DFT results

Calculations on MnWCr10 (space group P-1) with GGA-PBEsol yield a calculated band gap of 0.00 eV.
With LDA, we obtain for tetragonal Mn2VGe (space group P4/mmm) a density of states within about 0.2 eV of the Fermi level of 0.858 states/eV per atom, a mean Fermi velocity of 2.270 10⁵ m/s, a spin polarisation near the Fermi level of -51.92 % and a largest spin moment on one atom of 0.527 μB.
Calculations on IrSb (space group P63/mmc) with GGA-PBEsol yield a volume of 19.3 Å³/atom.
Calculations on Ta8Nb2Pd (space group C2/m) (+1.6% uniaxial strain along [010], other dimensions held) with r²SCAN yield a mean distance to the nearest neighbour of 2.850 Å, a shortest distance from Nb to its first shell of neighbours of 2.853 Å and a longest distance from Nb to its first shell of neighbours of 2.863 Å.
With HSE, we obtain for trigonal Bi2YLi3 (space group P-3m1) a density of states within about 0.2 eV of the Fermi level of 0.035 states/eV per atom.
With GGA-PBEsol, we obtain for hexagonal AuMn3W2 (space group P63/mmc) a lowest optical phonon at the zone centre (negative if imaginary) of 60.31 cm⁻¹.
With r²SCAN, we obtain for B2 lanthanum antimonide a lattice constant a of 3.972 Å, a density of 6.907 g/cm³ and a mean distance to the nearest neighbour of 3.440 Å.
With r²SCAN, we obtain for tetragonal ordered Ge0.5Sn0.5S0.5Te0.5 (space group P4/mmm) (at a pressure of 2 GPa) a volume of 25.4 Å³/atom.
With MACE-MPA-0 (machine-learned potential), we obtain for tetragonal CuMn4Ti5 (space group P4/mmm) (remark: without LO-TO splitting) a highest zone-center phonon frequency of 267 cm-1.
Calculations on orthorhombic RhAuGeS4 (space group Imma) with r²SCAN yield a calculated smallest direct gap of 0.887 eV.
With r²SCAN, we obtain for monoclinic ordered Mo0.5W2.5Ir2Ni (space group Cm) (ε_biax = +2.4% in the (001) plane) (remark: doubtful) an energy relative to the unstrained cell of 20.20 meV/atom.
With LDA, we obtain for tetragonal AlAg4Ca5 (space group P4/mmm) (remark: doubtful) a density of states within about 0.2 eV of the Fermi level of 0.709 states/eV per atom.
With r²SCAN, we obtain for orthorhombic Zr2TiN (space group Immm) a volume of 16.9 Å³/atom.
With MACE-MPA-0 (machine-learned potential), we obtain for tetragonal GaLaO (space group P4/nmm) an elastic constant C11 of 88.05 GPa, an elastic constant C12 of 22.63 GPa, an elastic constant C13 of 25.96 GPa, an elastic constant C33 of 57.19 GPa and an elastic constant C44 of -37.62 GPa.
Calculations on cubic Co2CrGe (space group Fm-3m) (ε_biax = -3% in the (110) plane) with MS2 yield a net magnetic moment of 1.00 μB/atom.
Calculations on trigonal Pt3Sn2S5Se5 (space group P3m1) (at a pressure of 4 GPa) with r²SCAN+D3(BJ) yield a density of states within about 0.4 eV of the Fermi level of 0.109 states/eV per atom.
Calculations on rhombohedral NbS2H (space group R3m) with LDA yield a formation energy of -1.07 eV/atom.
With HSEsol+SOC, we obtain for tetragonal TlAlAu2Ti2 (space group P-4m2) (remark: without LO-TO splitting) a highest zone-center phonon frequency of 307 cm-1.
With r²SCAN, we obtain for tetragonal TaBa2O4 (space group I4/mmm) (-0.8% strain applied along the [001] axis) a mean transverse strain of 0.174 %.
With GGA-PBEsol, we obtain for Ag2Mo2O7 (space group P-1) (-2% biaxial strain in the (100) plane) (remark: doubtful) a hole mass (harmonic mean over directions) of 1.525 m_e.
Calculations on orthorhombic SnCd2PbSe4 (space group Pmm2) with PET-OMAD-S (machine-learned potential) yield an energy relative to the Pmmm order of -25.09 meV/atom.
With EAM (force field), we obtain for tetragonal NiTa5 (space group P4/mmm) an elastic constant C44 of 76.35 GPa, a Poisson's ratio (Hill average) of 0.345, a longitudinal speed of sound in a polycrystal of 3.927 km/s, a transverse speed of sound in a polycrystal of 1.911 km/s and an elastic Debye temperature of 250.1 K.
With r²SCAN, we obtain for monoclinic BiMnCa2O6 (space group C2/m) a lattice constant a of 9.550 Å, a lattice constant b of 5.594 Å, a lattice constant c of 5.628 Å, a density of 5.869 g/cm³, a mean distance to the nearest neighbour of 2.032 Å and a β of the conventional cell of 124.1 °.
With PET-OMat-S (machine-learned potential), we obtain for rock-salt ZrN (space group Fm-3m) (+1.5% shear strain between [001] and [110]) an energy relative to the unstrained cell of 0.846 meV/atom and a shear stress of 1.491 GPa.